DFT results

Compound; Symmetry; lab value; Theory; Result
NaBe4P3; Amm2, no. 38; -; r²SCAN+rVV10; calculated direct band gap 1.29 eV
Lu2Pd2In; P4/mbm; -; r²SCAN; cell volume per atom 20.8 Å3/atom
tetragonal BaSnF4; -; density = 5.15 g/cm³ (tetragonal, X-ray density); r²SCAN+rVV10; "density 5.49 g/cm3; formation energy with respect to competing phases -40 meV/atom; atomization energy per atom 4.93 eV atom⁻¹"
K3Lu(AsO4)2; P-3m1; -; r²SCAN; "density 4.34 g/cm3; formation energy with respect to competing phases 9 meV/atom; atomization energy per atom 4.73 eV atom⁻¹"
LiSi; I4_1/a, no. 88; -; r²SCAN; calculated bandgap energy 0.00 eV
Zn(NH3)CN2; Pna2_1, no. 33; -; r²SCAN+rVV10; "pressure coefficient of the mean refractive index 18.55 10⁻³ per GPa; maximum acousto-optic figure of merit M2 for longitudinal waves 19.58 10⁻¹⁵ s³/kg; highest value of the Brillouin figure n⁷p²/(ρv) 555.4 10⁻⁹ m² s/kg"
BaHI; P-6m2, no. 187; -; r²SCAN+rVV10; formation enthalpy -1.42 eV atom⁻¹
Na2AgPb; F-43m, no. 216; -; GGA-PBEsol; "logarithmic average phonon frequency ω_log 6.7 meV; defect-free London length λL 49 nm; ξ_clean 5582 nm; λ × mean-squared phonon energy 32 meV²"
CaTa2O6; P-31m, no. 162; -; r²SCAN, of the electrons alone, at long wavelengths; "refraction index 1.992; refractive index anisotropy (Δn) 0.331"
Hf2ZrHgB4; P-6m2, no. 187; -; r²SCAN; room-temperature resistivity 10.3 μΩ-cm
K3Sn3Sb2As; Cmc2_1, no. 36; -; r²SCAN+rVV10; "hot-hole −dE/dt from polar LO-phonon emission 0.233 eV/ps; hot-hole Fröhlich scattering time for phonon emission 39.6 fs; m* of hot holes 0.515 m_e; Pekar factor 1/ε∞ − 1/ε_0 for hot-carrier cooling 0.0214"
CaPa2N4; P2/m; -; r²SCAN; "optical dielectric constant 6.36; lowest optical phonon frequency at Γ -64 cm⁻¹; highest Γ-point phonon frequency including LO–TO splitting 645 cm⁻¹"